Calculated properties

According to r2SCAN+U, Na2UF6 (P-3) has a formation energy of -3.6 eV per atom.
At the r²SCAN level, Ti2NiPd (Pmmn) shows a formation energy of -0.4 eV per atom.
According to r2SCAN+rVV10, 1T-niobium ditelluride (P-3m1) has a formation energy of -0.5 eV per atom.
According to r²SCAN, PdSb2O6 (P42/mnm) has a formation energy of -1.2 eV per atom.
According to r2SCAN+rVV10, CsCuBr3 (C2221) has a formation energy of -1.1 eV per atom.
At the GGA-PBE level, La3Ti2N6 (I4/mmm) shows a formation energy of -1.4 eV per atom.
At the r2SCAN+U level, Li2MnTeO6 (P-31c) shows a formation energy of -1.8 eV per atom.
At the PBE0 level, KSc(SO4)2 (R-3m) shows a formation energy of -2.1 eV per atom.
According to r2SCAN+rVV10, Tl2HgTe4 (Fddd) has a formation energy of -0.2 eV per atom.
According to r²SCAN, HgPt3O6 (Cmmm) has a formation energy of -0.6 eV per atom.
According to r2SCAN+rVV10, Rh2I5Cl (Cc) has a formation energy of -0.4 eV per atom.
According to r2SCAN+U, Ba2Mo5O10 (P-1) has a formation energy of -2.2 eV per atom.
According to r2SCAN+U, Au2V2F15 (P-1) has a formation energy of -2.1 eV per atom.
At the r²SCAN level, CoCr4VS8 (P2/m) shows a formation energy of -1.0 eV per atom.
According to r2SCAN+rVV10, CsEuCl3 (Pm-3m) has a formation energy of -2.6 eV per atom.
At the r²SCAN level, LiFe(CO3)2 (R-3) shows a formation energy of -1.7 eV per atom.